We ran MACE-MPA-0 (machine-learned potential) on BaSr5O6 (C2/m) and found that its formation energy is -2.80 eV per atom.
When Au5Sn4Bi (P3m1, #156) is calculated with r2SCAN, the formation energy is 0.02 eV per atom.